Calculated properties

| formula | space group | case | theory | remark | result |
|---|---|---|---|---|---|
| 4H-SiC | P63mc | N on C's site next to O on C's site, on the hexagonal site of C and the quasi-cubic site of C, net spin 1 μB at charge 0 and 0 μB at charge -1, in a metastable form at charge -1 | HSE06 + one-dimensional multiphonon theory | one charge is never the lowest (negative U); such values missed their lab check badly, and real capture can be far faster | direct multiphonon electron capture cross-section at room temperature, charge state 0 6.5e-16 cm²; direct multiphonon electron capture cross-section at 150 K, charge state 0 7.3e-17 cm²; direct multiphonon electron capture cross-section at 450 K, charge state 0 1.5e-15 cm²; nonradiative electron capture coefficient at room temperature, direct multiphonon emission, for a center initially in charge state 0 1.3e-08 cm³/s; local Arrhenius activation energy of the electron-capture cross-section σn at about 300 K, trap charge 0 before capture 0.07 eV |
| diamond cubic Si | Fd-3m | Au on Si's site next to Ga on Si's site, net spin 2 μB at charge 0 and 1 μB at charge -1 | DD-r²SCAN + one-dimensional multiphonon theory with HSE06 coupling | the spin is unsure; from an extrapolated curve; other routes probably dominate; such values missed their lab check badly, and real capture can be far faster | direct multiphonon electron capture cross-section at room temperature, charge state 0 9.3e-20 cm²; σp (direct multiphonon, 300 K, q = -1) 3e-22 cm² |
| monoclinic HfO₂ | P2₁/c | H at an interstitial site next to an O vacancy, on the O site with 4 Hf neighbours at a mean 2.20 Å, net spin 1 μB at charge 0 and 0 μB at charge -1, in a metastable form at charge 0 | HISS + one-dimensional multiphonon theory with HSE06 coupling | one charge is never the lowest (negative U); one vibration describes it poorly; other routes probably dominate; such values missed their lab check badly, and real capture can be far faster | direct multiphonon electron capture cross-section at room temperature, charge state 0 2.2e-17 cm² |